DFT results

| Compound | Space group | System | Functional | Adhesion work on the Ni(111) surface (r2SCAN meta-GGA) [J m-2] |
|---|---|---|---|---|
| rhombohedral LAO | R-3c, rhombohedral | partner: Ni(111) | r2SCAN | 0.93 |
| alpha-Al2O3 | R-3c | - | r2SCAN | 1.21 |